compound & symmetry & system & method & calculated band gap [eV] \\
\hline
C$_{12}$H$_{20}$CoN$_{2}$O$_{12}$ & C2/m & at 2 GPa & HSE06 & 2.76 \\